First-principles data

PbS, thin film exposing the (001) face, ~15 Å thick, outermost Pb replaced by Cd by PBEsol+U -> workfunction 4.93 eV
AlCuPt$_2$ (space group P4/mmm), $\mathrm{Ga_{Al}}$, substitution level 1/8 by DFT (r2SCAN) -> length of lattice vector a 3.970 Å, unit-cell edge length c 3.501 Å, average of the 12 shortest interatomic distances from the doping site 2.712 Å, ΔV/V (per-atom volumes) 0.213 %
CdI2-type Se$_2$Sn, two-dimensional (2D) nanosheet, 5 monolayers by PBE+D3(BJ) -> EA 5.31 eV [measured: Se2Sn (P-3m1): electron affinity 5.18 eV (n-type)]
Ge$_2$NiPd (space group P2$_1$/m) by DFT-PBE -> average DOS within approximately ±0.2 eV of the Fermi level 0.316 states/eV per atom
ordered W$_{0.5}$Mo$_{0.5}$SSe (space group Cm), two-dimensional (2D) nanosheet, 1 layer thick by DFT-PBEsol -> direction-averaged hole mass m$_h$ (harmonic mean) 0.539 m₀
SbScSeTe$_2$ (space group R3m), two-dimensional (2D) nanosheet, 1 layer thick by DFT (LDA) -> energy of cleavage 0.40 J/m2
AlGaInP$_3$ (space group Cm) by HSE06@PBE -> calculated bandgap 2.24 eV
altaite (PbTe), (001) face, 13.1-Å-thick slab by MACE-MPA-0 (machine-learned potential) -> γ$_{surf}$ 0.14 J/m2
ordered Na$_{0.75}$Li$_{0.25}$S (space group P-6m2) by HSE06@PBE -> calculated direct gap E$_g$,dir 2.203 eV
ordered Sn$_{0.5}$Ge$_{0.5}$S (space group Pmc2$_1$), two-dimensional (2D) nanosheet, 1 layer thick by rVV10 -> heat of formation -0.37 eV per atom
Al$_6$CuPt$_2$ (space group P-3m1) by DFT-PBE -> length of lattice vector a 4.146 Å, unit-cell edge length c 10.37 Å, mass density 6.620 g/cm^3, avg. NN distance r$_{NN}$ 2.546 Å, smallest interatomic separation 2.529 Å
AsO$_{10}$PTa$_2$ (space group C2) by DFT (r2SCAN) -> heat of formation -2.53 eV per atom